vanadium diselenide (VSe₂) [F4̄3m, cubic]
functional: r2SCAN+rVV10
maximum atomic magnetic moment μ_max: 1.30 μB
spontaneous magnetization: 0.21 T
magnitude of the spin polarization at the Fermi level: 75 %
energy gain of the FM state over the most stable alternative spin configuration: 6.8 meV per magnetic atom

Cr3ZnB [P4mm]
functional: r2SCAN meta-GGA
remark: the magnetic order is undecided
maximum atomic magnetic moment μ_max: 2.45 μB
spontaneous magnetization: 0.00 T
magnitude of the spin polarization at the Fermi level: 0.00 %
energy gain of the FM state over the most stable alternative spin configuration: -234 meV per magnetic atom

MnCo₄InAl₂ [I4/mmm, tetragonal]
functional: r2SCAN meta-GGA
remark: the magnetic order is undecided
maximum atomic magnetic moment μ_max: 3.42 μB
spontaneous magnetization: 0.00 T
magnitude of the spin polarization at the Fermi level: 0.00 %
energy gain of the FM state over the most stable alternative spin configuration: -17 meV per magnetic atom

VTlH [Pmm2, orthorhombic]
functional: r2SCAN meta-GGA
maximum atomic magnetic moment μ_max: 1.49 μB
spontaneous magnetization: 0.00 T
magnitude of the spin polarization at the Fermi level: 2 %

Cu3Re4O12 [Im-3]
functional: r2SCAN+U
maximum atomic magnetic moment μ_max: 0.91 μB
spontaneous magnetization: 0.06 T
magnitude of the spin polarization at the Fermi level: 90 %
energy gain of the FM state over the most stable alternative spin configuration: -30 meV per magnetic atom

SrCoO₂F [Imma, orthorhombic]
functional: r2SCAN+U
maximum atomic magnetic moment μ_max: 2.01 μB
spontaneous magnetization: 0.00 T
magnitude of the spin polarization at the Fermi level: 0.00 %
energy gain of the FM state over the most stable alternative spin configuration: -34.3 meV per magnetic atom

MgMnO2 [I41/amd]
functional: r2SCAN+U
maximum atomic magnetic moment μ_max: 4.19 μB
spontaneous magnetization: 0.00 T
energy gain of the FM state over the most stable alternative spin configuration: -58.6 meV per magnetic atom

AuCr2SbO4 [C2/m]
functional: r2SCAN+U+rVV10
maximum atomic magnetic moment μ_max: 2.44 μB
spontaneous magnetization: 0.00 T
magnitude of the spin polarization at the Fermi level: 0.00 %
energy gain of the FM state over the most stable alternative spin configuration: -21 meV per magnetic atom

Mn₂FeCo [P4/nmm, tetragonal]
functional: r2SCAN meta-GGA
maximum atomic magnetic moment μ_max: 3.70 μB
spontaneous magnetization: 0.00 T
magnitude of the spin polarization at the Fermi level: 0.00 %

FeAlGe₂ [R3̄m, rhombohedral]
functional: r2SCAN meta-GGA
remark: the magnetic order is undecided
maximum atomic magnetic moment μ_max: 2.49 μB
spontaneous magnetization: 0.31 T
magnitude of the spin polarization at the Fermi level: 4 %
energy gain of the FM state over the most stable alternative spin configuration: 0.0 meV per magnetic atom

Mn3InGaAs4 [Pm]
functional: r2SCAN+rVV10
remark: the magnetic order is undecided
maximum atomic magnetic moment μ_max: 3.96 μB
spontaneous magnetization: 0.68 T
magnitude of the spin polarization at the Fermi level: 10 %
energy gain of the FM state over the most stable alternative spin configuration: 0.0 meV per magnetic atom

CaZr₅C₃ [P2/c, monoclinic]
functional: r2SCAN meta-GGA
remark: the magnetic order is undecided
maximum atomic magnetic moment μ_max: 0.17 μB
spontaneous magnetization: 0.02 T
magnitude of the spin polarization at the Fermi level: 2 %